Calculated properties

When the reaction Si-H* + AlCl3 → Si-AlCl2* + HCl (ligand exchange on a hydrogen-ended surface) on dimerized Si(100)-(2×1), θ(H) = 1 ML, one H on every dimer atom (1.18 nm² simulation cell) is calculated with ωB97M-V//r²SCAN+rVV10 with a CCSD(T) cluster correction (remark: not checked against measurements), the binding energy before reaction (negative if bound) is -0.74 eV, the reaction energy with both reactants and products at infinite separation is 0.93 eV, the energy of the adsorbed products relative to the separated reactants, before desorption is 0.47 eV and the desorption energy of the gas-phase product is 0.46 eV.